Compound & Symmetry & Case & Theory & Remark & Defect formation energy [eV] \\
\hline
Y₄As₃Te & Pmmm, No. 47 & neutral yttrium monovacancy (V_Y) (site 2 of 3), 32-atom cell, from the pure elements & PET-OMat-S (machine-learned potential) & - & 3.33 \\
LaRuGe₃ & I4mm, No. 107 & neutral germanium monovacancy (V_Ge) (5-fold site), 25-atom cell, from the pure elements & HSE06 & doubtful: it includes the strain energy of another functional's geometry & 2.28 \\
Zn₃Al₂O₆ & R3m, No. 160 & neutral aluminum self-interstitial (Alᵢ), 44-atom cell, from the pure elements & BLYP & doubtful: it includes the strain energy of another functional's geometry & 5.67 \\
SrGeSe₃ & C2/m, No. 12 & neutral strontium monovacancy (V_Sr), 30-atom cell, from the pure elements & r²SCAN & - & 6.20 \\